r2SCAN gives Gd replacing Zr (Gd_Zr) in hafnium zirconate (HfZrO4) (Cmmm, #65) a unpaired electrons outside 4f shells (charge +1) of 0.0.
r2SCAN gives Er replacing Ta (Er_Ta) in anosovite-type tritantalum pentanitride (at the 4c position, 6 × N at ⟨d⟩ = 2.08 Å) (remark: a lower state may be missing) a unpaired electrons outside 4f shells (charge -2) of 0.0.
r2SCAN gives Er replacing Ti (Er_Ti) in anatase (titania) (remark: the spin is unsure) a unpaired electrons outside 4f shells (charge +3) of 2, a unpaired electrons outside 4f shells (charge +1) of 0.0 and a unpaired electrons outside 4f shells (charge -1) of 0.0.